Calculated properties

## L12 Pt3Y in Pm-3m, +1% biaxial strain in the (001) plane
PBE results
theoretical band gap: 0.00 eV

## TaTiAl2 in P4/mmm, 2 + 2 superlattice
PBEsol results
density: 7.304 g/cm³
mean distance to the nearest neighbour: 2.800 Å
lattice constant a: 2.800 Å
lattice constant c: 16.40 Å
mean distance from Ti to its 12 nearest neighbours: 2.818 Å
mean distance from Ta to its 12 nearest neighbours: 2.849 Å

## AlTiN2 in P-4m2
PBEsol results
elastic Debye temperature: 698.2 K

## TiSiC2 in P3m1, -1% uniaxial strain along [1-100]
PBEsol results
bulk modulus: 184 GPa